Calculated properties

Formula, Symmetry, Theory, Magnetization M [μB/atom]
Na₃NO₄, R3c, DFT-r2SCAN, 0.0
TlY₂F₇, Pmmn, DFT-r2SCAN, 0.0
rock-salt TiC, Fm-3m, DFT-PBE, 0.0
CdSnF₄, C2/c, DFT-r2SCAN, 0.0
NaRuRhP₂, I4̄m2, r2SCAN+rVV10, 0.0
LaPt₆B₂, P6/mmm, DFT-r2SCAN, 0.0
YSnSbO₆, P3̄1c, DFT-r2SCAN, 0.0
LiCdBO₃, P6̄, DFT-r2SCAN, 0.0
Tl₂ZnO₂Cl₄, C2/m, r2SCAN+rVV10, 0.0
CsLaRh₄P₄, P4/mmm, DFT-r2SCAN, 0.0
Li₃GaN₂, Ia3̄, DFT-r2SCAN, 0.0
PtAu₂In₂, P3̄m1, r2SCAN+rVV10, 0.0